Calculated properties

Calculations on gamma-barium pentafluoroaluminate (P2_1, no. 4) with DFT (r2SCAN) yield a highest polar LO phonon frequency of 743 cm^-1.
With DFT (r2SCAN), we obtain for rhombohedral Ba7Pd(BO3)6 (R-3, no. 148) a highest polar LO phonon frequency of 1334 cm^-1.
Calculations on LiBa4CuO4(CO3)2 (I-42m) with DFT (r2SCAN) yield a highest polar LO phonon frequency of 1485 cm^-1.
Calculations on tetragonal BaAu2O2 (I4_1/amd, no. 141) with DFT (r2SCAN) yield a highest polar LO phonon frequency of 581 cm^-1.
Calculations on CaLaFeTiO6 (Pc) with r2SCAN+U and HSE06 yield a highest polar LO phonon frequency of 747 cm^-1.
Calculations on LiLa2RuO6 (P21/c) with r2SCAN and HSE06 yield a highest polar LO phonon frequency of 689 cm^-1.
With DFT (r2SCAN), we obtain for orthorhombic Ca3ZnAl4O10 (Pca2_1, no. 29) a highest polar LO phonon frequency of 938 cm^-1.
Calculations on C5H6BiCl4N (Cc) with r2SCAN and r2SCAN+rVV10 yield a highest polar LO phonon frequency of 3378 cm^-1.
Calculations on triclinic C2H6K3O8P (P-1, no. 2) with r2SCAN and r2SCAN+rVV10 yield a highest polar LO phonon frequency of 3578 cm^-1.
Calculations on CsGdCdSe3 (Cmcm) with r2SCAN+rVV10 and HSE06 yield a highest polar LO phonon frequency of 218 cm^-1.
Calculations on monoclinic Sb2O2(CO3) (Cm, no. 8) with r2SCAN and r2SCAN+rVV10 yield a highest polar LO phonon frequency of 1571 cm^-1.
With DFT (r2SCAN), we obtain for trigonal Y6ZnSi2S14 (P3, no. 143) a highest polar LO phonon frequency of 577 cm^-1.
Calculations on Sc4C3 (I-43d) with DFT (r2SCAN) yield a highest polar LO phonon frequency of 660 cm^-1.
Calculations on rhombohedral FeAlF6 (R-3, no. 148) with r2SCAN+U and HSE06 yield a highest polar LO phonon frequency of 750 cm^-1.
With r2SCAN+U and HSE06, we obtain for monoclinic Ca2TaWO6 (P2_1/c, no. 14) a highest polar LO phonon frequency of 717 cm^-1.
Calculations on tetragonal PtSnO4 (I4_1md, no. 109) with DFT (r2SCAN) yield a highest polar LO phonon frequency of 752 cm^-1.